DFT results

crystal  space group  case  method  remark  ¹⁷O hyperfine coupling (A_xx + A_yy + A_zz)/3 [MHz]  ¹⁷O anisotropic hfi parameter (A∥ − a)/2 [MHz]  C_Q(¹⁷O) [MHz]  ∫(ρ↑ − ρ↓) dV over the atom's Voronoi cell [electrons]
α-Al2O3  R-3c  interstitial N, charge 0, spin 1/2, about C1 symmetry, nucleus: O with 1 N at 1.31 Å and 1 Al at 1.72 Å, 1.31 Å from the atom with the most spin  PBEsol on HSE06 geometries  -  -19.5  -63.8  10.4  0.355
orthorhombic hafnium oxide (HfO2)  Pca21, orthorhombic  N_O, charge +2, spin 1/2, on the O site with 3 Hf at a mean 2.10 Å, about C1 symmetry, nucleus: O with 1 N at 1.39 Å and 3 Hf at 2.21 to 2.42 Å, 1.39 Å from the atom with the most spin  DD-PBE0 on HSE06 geometries  the electron may be partly the host's own  -11.3  -24.5  -11.2  0.134